Calculated properties

We ran r²SCAN+rVV10 on In(101) on Sr-ended SrHfO3(010) (orthorhombic perovskite structure) and found that its equilibrium interface separation d$_{eq}$ is 2.73 Å.

When Ir(111) in contact with Pb-terminated PbTiO$_3$(100) is calculated with r²SCAN+rVV10, the equilibrium interface separation d$_{eq}$ is 2.32 Å.

We ran r²SCAN+rVV10 on Zn(0001) in contact with SrMoO$_4$(001) and found that its equilibrium interface separation d$_{eq}$ is 2.62 Å.

When Ga(010) in contact with AlF$_3$(10−10) is calculated with r²SCAN+rVV10, the equilibrium interface separation d$_{eq}$ is 2.33 Å.